Calculated properties

1. LiNaCs4Sb2Cl12 (I4/mmm, tetragonal): DFT-PBEsol hole conductivity effective mass (directional harmonic mean) 0.327 m₀, enthalpy of mixing ΔH_mix from the P4/mmm end members Cs2LiSbCl6 and Cs2NaSbCl6 -1.194 meV/atom
2. MgBaLi2AsPO8 (P3, trigonal): DFT-PBEsol (remark: doubtful) hole conductivity effective mass (directional harmonic mean) 3.304 m₀
3. SnSiO4 (P21): DFT (LDA) (remark: doubtful) hole conductivity effective mass (directional harmonic mean) 5.341 m₀
4. InAlSc2Y2N6 (P2/m, monoclinic): DFT-PBEsol (remark: doubtful) hole conductivity effective mass (directional harmonic mean) 0.468 m₀